[BEEF-vdW] Fe3GaPb2 (P6/mmm): cell volume per atom = 19.0 Å^3/atom